Calculated properties

crystal, symmetry, system, functional, result
c-boron monophosphide, -, boron-site chromium, DD-RSH-CAM, "distance from the Cr atom to its nearest neighbour, P (charge +1) 2.18 Å; displacement of the Cr atom from the lattice site (charge +1) 0.19 Å; distance from the Cr atom to its nearest neighbour, P (charge 0) 2.20 Å; displacement of the Cr atom from the lattice site (charge 0) 0.15 Å; distance from the Cr atom to its nearest neighbour, P (charge -1) 2.20 Å; displacement of the Cr atom from the lattice site (charge -1) 0.11 Å"
zinc-blende aluminium phosphide, -, interstitial chromium atom, r2SCAN meta-GGA, "distance from the Cr atom to its nearest neighbour, P (charge +2) 2.37 Å"
zinc-blende GaP, F-43m, Cr on Ga's site, DD-RSH-CAM, "distance from the Cr atom to its nearest neighbour, P (charge +1) 2.36 Å; displacement of the Cr atom from the lattice site (charge +1) 0.12 Å; distance from the Cr atom to its nearest neighbour, P (charge 0) 2.37 Å; displacement of the Cr atom from the lattice site (charge 0) 0.07 Å; distance from the Cr atom to its nearest neighbour, P (charge -1) 2.39 Å; displacement of the Cr atom from the lattice site (charge -1) 0.01 Å"